DFT results

Co1 Mn6 Os1 (Cmmm, #65), (021)-oriented surface
functional: r²SCAN
surface energy: 2.14 J/m²

hexagonal tricobalt nitride, (20-21)-oriented surface
functional: r²SCAN
surface energy: 1.83 J/m²

Cd1 S4 Zn3 (I-42m, #121), (102)-oriented surface
functional: r²SCAN
surface energy: 0.51 J/m²

Sm2Ti2O7 (Fd-3m), (331) surface
functional: r²SCAN
surface energy: 1.24 J/m²

Ga1 P1 S2 Se2 (C2, #5), (100)-oriented surface
functional: r²SCAN
surface energy: 0.34 J/m²

Hf1 N1 Ti3 (Pm, #6), (101)-oriented surface
functional: r²SCAN
surface energy: 2.25 J/m²

Lu2 O6 W1 (P2/c, #13), (100)-oriented surface
functional: r²SCAN
surface energy: 1.26 J/m²

Sr2CaSi2N2 (P21/m), (110) surface
functional: r²SCAN
surface energy: 0.87 J/m²

Au1 Pb4 Pt2 (R-3m, #166), (0001)-oriented surface
functional: r²SCAN
surface energy: 0.60 J/m²

Li1 Nd2 S3 (Immm, #71), (103)-oriented surface
functional: r²SCAN
surface energy: 0.56 J/m²

Ga2 Mn6 Sn4 Th1 (P6/mmm, #191), (0001)-oriented surface
functional: r²SCAN
surface energy: 0.93 J/m²

YHf3N4 (P63/mmc), (10-12) surface
functional: r²SCAN
surface energy: 1.90 J/m²